First-principles data

crystal  space group  expt.  theory  remark  result
YScIr₂  P4/mmm, no. 123  -  r2SCAN meta-GGA  -  volumetric mass density 11.82 g/cm^3; energy above the lowest-energy combination of other phases 28 meV/atom; cohesion energy 6.56 eV atom⁻¹; Fermi-level density of states 0.29 per eV per atom
CaNH  R3m  -  r2SCAN, static, by perturbation theory  -  static powder d_eff 3.50 pm/V; max. static d_eff (all polarizations parallel) 4.50 pm/V
Hg₃Nb₂O₂F₈  Cm, no. 8  -  r2SCAN+rVV10  -  cell volume per atom 17 Å^3/atom
Na3BaSrN  P3m1  -  phonons alone in PBEsol, at 300 K  -  electron mean free path at 300 K 15.8 nm
Hf₂ReOs  Fm-3m, no. 225  -  DFT (PBEsol)  -  magnetic moment 0.0 Bohr magnetons per atom
HfNF  Pmmn, no. 59  -  r2SCAN+rVV10  -  static k value 24
RbBaInI4  Cc  -  G0W0 with spin-orbit coupling  -  computed E_gap 4.4 eV
NdTiNbO₆  P2₁2₁2₁, no. 19  -  HSE06 hybrid DFT  4f levels left out  computed E_gap 4.7 eV
Na₃Li(SO₄)₂  P-3m1, no. 164  -  r2SCAN, of the electrons alone, at long wavelengths  -  double refraction 0.008; real part of the refractive index 1.533
Al2TeO6  P-31m  -  HSE06 hybrid DFT  -  heat of formation -2.1 eV atom⁻¹
Na₃As₇  R3m, no. 160  -  r2SCAN+rVV10  -  computed smallest direct band-gap energy Eg,dir 0.41 eV
RaZn₂  P6/mmm, no. 191  -  r2SCAN, from the optical spectrum  -  plasma frequency of the Drude term 4.66 eV
Cs₃Pb₂Br₂Cl₅  I4/mmm, no. 139  -  r2SCAN+rVV10  -  heat of formation -1.8 eV atom⁻¹
Bi₂InS₄Cl  C2/m, no. 12  -  r2SCAN+rVV10  -  cell volume per atom 23 Å^3/atom
palmierite-type Pb₃V₂O₈  -  Pb3V2O8 (P21/c): formation enthalpy -567.7 kcal/mol (powder, 298.15 K, from the elements, solution calorimetry)  r2SCAN meta-GGA  -  heat of formation -2.1 eV atom⁻¹
cotunnite-type PbBr₂  Pnma, no. 62  -  r2SCAN+rVV10  -  highest hole effective mass in any crystal direction 3.11 m_0; splitting between the top two valence bands at the VBM 0.06 eV; smallest splitting between the lowest and next conduction bands near the conduction band minimum 0.00 eV; smallest separation ΔE_min to the next band for near-edge hole states 0.00 eV; average effective mass of the heavier carrier 1.85 m_0; average effective mass m* of the heavier charge carrier relative to that of the lighter one 2.36
Pt₂BeSi₃  P-4m2, no. 115  -  r2SCAN meta-GGA  -  magnetic moment 0.0 Bohr magnetons per atom
BaIrIn₅  P4/mmm, no. 123  -  r2SCAN meta-GGA  -  cell volume per atom 26 Å^3/atom
PtP₂H₂  Pbca, no. 61  -  r2SCAN+rVV10  -  lowest zone-center optical phonon frequency 34 cm⁻¹; wavenumber of the highest vibrational mode at the Brillouin zone center with TO–LO splitting 1988 cm⁻¹
MgSnS₃  R-3, no. 148  -  r2SCAN+rVV10  -  heat of formation -0.9 eV atom⁻¹
CdSiSe2S  P42/mnm  -  r2SCAN meta-GGA  -  magnetic moment 0.0 Bohr magnetons per atom
Ca7NiGe  P-6m2  -  r2SCAN meta-GGA  -  heat of formation -0.2 eV atom⁻¹
moncheite (PtTe₂)  -  -  r2SCAN+rVV10  -  magnetic moment 0.0 Bohr magnetons per atom
BaMgGa  P4/nmm, no. 129  -  r2SCAN meta-GGA  -  heat of formation -0.4 eV atom⁻¹